## BaSr2S3 [Immm]
HSE06 results
computed widest gap near the Fermi level: 3.299 eV
computed gap between filled and empty levels: 3.299 eV

## Ni6InSb [#187], neutral point defect In_Ni (site 2 of 2), 24-atom cell
MS1 results
density of states within about 0.4 eV of the Fermi level: 0.730 states/eV per atom